DFT results

compound, case, functional, shortest Ag-Ag bond length in the cluster [Å], nearest-neighbour distance to surface N [Å], Bader net charge on the supported cluster (positive = electron-deficient) [e], net spin magnetization of the cluster by Hirshfeld partitioning [μ_B], "cluster–support adhesion energy, E_adh (gas-phase cluster fixed in the adsorbed geometry as reference, positive for binding) [eV]"
supported Ag_5 cluster on bare TiN(100), most stable three-dimensional or standing geometry, r²SCAN+rVV10, 2.67, 2.54, -0.47, 0.0, 4.56